Computed values

LaYO₃ (space group R3̄) / derived from the RPA on formation and cohesion (on PBEsol's orbitals) / RPA-calculated energy of formation per atom of oxygen -6.08 eV
La₂CeO₅ (space group C2/c) / derived from the RPA on formation and cohesion (on PBEsol's orbitals) / RPA-calculated energy of formation per atom of oxygen -5.66 eV